- IrSbP (space group P21/c): TASK CBM effective mass 1.40 m₀
- Ta₃Cr₇FeAl (space group P3m1, No. 156): SOGGA average DOS within approximately ±0.4 eV of the Fermi level 0.898 states/eV per atom
- NTe (space group Cmcm, No. 63), started as P21/c: rev-vdW-DF2 (remark: doubtful: two programs disagree under rev-vdW-DF2) volume per atom 18.8 Å^3/atom
- rutile VO₂: DFT-LDA calculated band-gap energy 0.00 eV [measured: VO2 (monoclinic): band gap = 0.6 eV (semiconducting phase, approximate value)]
- Sr₂Ca₂AsBiO (space group I4mm, No. 107), -1.5% biaxial strain in the (110) plane: DFT (PBEsol) (remark: doubtful) k (589 nm) 0.851
- Ca2Pt2Al (space group Immm): r2SCAN meta-GGA lattice parameter a 4.127 Å, lattice parameter b 5.706 Å, unit-cell edge length c 9.038 Å, crystal density 7.760 g/cm3, avg. NN distance rNN 2.736 Å, shortest Al–neighbor distance in the first coordination shell 2.517 Å
- Ru₃Al₂Si (space group Cmmm, No. 65): DFT (PBEsol) average DOS within approximately ±0.2 eV of the Fermi level 0.589 states/eV per atom
- ZrNbMn4 (space group F-43m), spins parallel: DFT (PBEsol) lattice parameter a 6.835 Å, crystal density 8.400 g/cm3, avg. NN distance rNN 2.553 Å
- NiAgPd₃Al (space group P-6m2, No. 187): r2SCAN meta-GGA E_f -0.21 eV atom⁻¹
- GeSe2 (space group P41212), +4.5% shear strain between [100] and [001]: r2SCAN meta-GGA avg. NN distance rNN 2.353 Å, shortest Se–neighbor distance in the first coordination shell 2.343 Å, distance from Se to its farthest first-shell neighbor 2.408 Å
- CoCuBi (space group F-43m, No. 216): WC average DOS within approximately ±0.2 eV of the Fermi level 1.052 states/eV per atom, average Fermi velocity 3.565 10⁵ m/s, spin polarization P close to the Fermi level -45.14 %, maximum local spin moment 1.155 μ_B
- BaCuSnF6 (space group C2): LDA+U net spin moment 0.11 μ_B/atom
- RbAg₂TlSe₂ (space group P-3m1, No. 164): PET-OMat-S (machine-learned potential) arithmetic mean of the Voigt and Reuss shear moduli 13.39 GPa, modulus of elasticity (Hill average) 34.71 GPa, elastic modulus C11 65.43 GPa, elastic modulus C12 32.52 GPa, elastic modulus C13 16.50 GPa, elastic modulus C33 27.19 GPa
- V₂Fe₂PtNi₃ (space group I4mm, No. 107), on the lattice of Mn2Fe2PtNi3: DFT (PBEsol) avg. NN distance rNN 2.480 Å, average nearest-neighbor distance at the 12-coordinate V site 2.539 Å
- In2PdAu3Sn3 (space group P3m1): rev-vdW-DF2 average DOS within approximately ±0.2 eV of the Fermi level 0.354 states/eV per atom
- Sr₂In₂Bi (space group Cmmm, No. 65): HSE06 hybrid DFT calculated band-gap energy 0.00 eV
- LiHg2AlSe4 (space group I-4): PET-OMat-S+D3(BJ) (machine-learned potential) elastic modulus C44 18.98 GPa, Poisson's ratio (Voigt–Reuss–Hill average) 0.346, polycrystalline longitudinal elastic wave velocity vl 3.228 km s⁻¹, vt (polycrystal) 1.566 km s⁻¹, elastic-constant Debye temperature TD 177.8 K
- TaRu (space group P4/mmm, No. 123): DFT (PBEsol) reflectance at 589 nm 52.52 %, refractive index at a wavelength of 589 nm 4.234, k (589 nm) 2.877, refractive index at a wavelength of 193 nm 1.335
- weberite Na₂NiCrF₇, -1.5% biaxial strain in the (001) plane: r2SCAN meta-GGA calculated band-gap energy 2.98 eV
- Zr₃TiSb₂As₂ (space group P-3m1, No. 164), P3m1 order with 5% unlike pairs: r2SCAN meta-GGA crystal density 6.867 g/cm3, avg. NN distance rNN 2.717 Å, lattice parameter a 3.892 Å, unit-cell edge length c 26.36 Å
- Fe₂S₃ (space group P-31c, No. 163): BLYP (remark: doubtful: it includes the strain energy of another functional's geometry) E_f -0.33 eV atom⁻¹
- MgNb2C (space group R3m): DFT (PBEsol) elastic modulus C13 64.13 GPa, elastic modulus C33 205.7 GPa, elastic modulus C44 66.96 GPa, Poisson's ratio (Voigt–Reuss–Hill average) 0.261, polycrystalline longitudinal elastic wave velocity vl 6.220 km s⁻¹, vt (polycrystal) 3.537 km s⁻¹
- Al₈P₅Bi₃ (space group Amm2, No. 38): HSE06 hybrid DFT crystal density 4.277 g/cm3, avg. NN distance rNN 2.466 Å, lattice parameter a 4.089 Å, lattice parameter b 8.196 Å, unit-cell edge length c 23.12 Å, average nearest-neighbor distance at the 4-coordinate Bi site 2.666 Å
- PbSiCl6 (space group Fm-3m): DFT (PBEsol) calculated band-gap energy 1.69 eV
- RuIr₈ (space group I4/mmm, No. 139), +3% uniaxial strain along [100]: r2SCAN meta-GGA volume per atom 14.4 Å^3/atom
- Fe₅CoNi (space group Cm, No. 8), -4.5% biaxial strain in the (100) plane: DFT (PBEsol) volume per atom 10.7 Å^3/atom
- La₂Pd₄Al₃Si (space group P-4m2, No. 115), on the lattice of La2Pd4Ga3Si: DFT (PBEsol) (remark: doubtful) average DOS within approximately ±0.2 eV of the Fermi level 0.643 states/eV per atom
- Ir₂Mo₂Si₃Ge (space group P4mm, No. 99): HSE06 hybrid DFT average DOS within approximately ±0.2 eV of the Fermi level 0.456 states/eV per atom
- SrMoO3 (space group Imma), -0.75% uniaxial strain along [001]: HSE06 hybrid DFT (remark: doubtful) average DOS within approximately ±0.2 eV of the Fermi level 0.341 states/eV per atom
- Ti7Ni6 (space group R-3m): SevenNet-l3i5 (machine-learned potential) E_f -0.38 eV atom⁻¹
- murdochite-type Mg₆MnO₈, -0.5% uniaxial strain along [001]: vdW-DF-C09 net spin moment 0.20 μ_B/atom
- Ti3Cu2AgS8 (space group R-3m): MS-B86bl (remark: doubtful: it includes the strain energy of another functional's geometry) E_f -0.80 eV atom⁻¹